Calculated properties

Fe (Im3̄m, cubic), Ni_Fe at the 1/2⟨111⟩ screw dislocation, dislocation with b = 1/2⟨111⟩ lying along ⟨111⟩, defect–image distance 7.4 Å along the line
functional: RPBE
remark: functionals differ widely in iron
Hirshfeld magnetic moment of Ni in the bulk: 0.93 μB

wurtzite AlN, Y atom occupying an Al lattice site adjacent to a N vacancy, charge +2, spin 1/2, about Cs symmetry, nucleus: N with 4 Al at 1.84 to 1.92 Å, 1.84 Å from the atom with the most spin, mean of 2 alike
functional: PBEsol on HSE06 geometries
¹⁴N isotropic hyperfine coupling constant: 6.96 MHz
axial part b of the ¹⁴N hyperfine interaction (A∥ = a_iso + 2b): 1.91 MHz
quadrupolar coupling constant C_Q for nitrogen-14: 0.45 MHz
integrated spin magnetization in the atom's Voronoi volume: 0.038 electrons

bare anatase-phase TiO₂ (101) substrate, N atom (bonded to 2 C and Si, and to Ti of the surface) of intact adsorbed SiMe3(NMe2), at a coverage of 0.86/nm²
functional: r2SCAN on r2SCAN+rVV10 geometries
net Bader charge of the nitrogen atom in the ground state: -1.47 e
Bader charge on core-ionised N, counting the hole's positive charge: -1.30 e
gain in QTAIM electron population of the adsorbate due to the core hole (exaggerates the charge transfer): 0.17

cubic Sc2O3 (Ia-3), F on O's site next to a vacancy of O, charge +1, atom: F with 4 Sc at 2.18 to 2.30 Å and 5 O at 2.69 to 2.75 Å, part of the defect
functional: PBEsol ΔSCF on r2SCAN geometries
remark: such values missed their lab check, which had only other elements
F 1s core-level binding energy shift relative to substitutional F on the O site in charge state +1: -0.10 eV